[HfF2(H2O)6]2+ (solvent: water), dodecahedral, S = 0 / B3LYP-D4/C-PCM with no outer waters / r(Hf–F) 1.975 Å / shortest Hf–O(aqua) bond length 2.260 Å / Hf–H2O bond length (max) 2.334 Å